Simulation summary

We ran r²SCAN on AuLiNa in #62 and found that its density is 6.13 g/cm³, its energy above competing phases is 43 meV/atom, its cohesive energy is 2.36 eV/atom and its states at Fermi level is 0.27 per eV per atom.
When AcOBr in P4/nmm is calculated with r2SCAN+rVV10, the density is 7.77 g/cm³, the energy above competing phases is -215 meV/atom and the cohesive energy is 6.07 eV/atom. Measurements on it find a density of 7.89 g/cm³ (tetragonal).